Calculated properties

Within r²SCAN+DMFT at 600 K with a fixed double counting, paramagnetic, with an assumed rate for phonons, Co2FeSi in Fm-3m is found to have a S (DMFT, 600 K) of -45.9 μV/K. Within r²SCAN+DMFT at 600 K with a fixed double counting, paramagnetic, with an assumed rate for phonons, SrMnSb2 in P4/nmm, no. 129 (remark: with mostly assumed scattering, and sensitive to the k-mesh) is found to have a S (DMFT, 600 K) of 12.6 μV/K. Lu3Co11B4 in P6/mmm, no. 191 was studied in r²SCAN+DMFT at 600 K with a fixed double counting, paramagnetic, with an assumed rate for phonons, where its S (DMFT, 600 K) equals -24.4 μV/K.